Simulation summary

Crystal  System  Method  Shortest Hf–H distance between the molecule and an inhibitor (Hf in the molecule, H in the inhibitor) [angstrom]  Elevation of the precursor's Hf above the highest non-hydrogen atom of the undisturbed layer [angstrom]  net QTAIM (Bader) charge of the adsorbed species [e]
bare ruthenium(0001)  bis(cyclopentadienyl)dimethylhafnium adsorbed on a full inhibitor layer of 3-hexyne (bound by hexyne → C6H9* + ½ H2; 3.2 per nm²), less one molecule per cell,, 1.57 nm² cell  r²SCAN+rVV10  3.41  3.2  0.00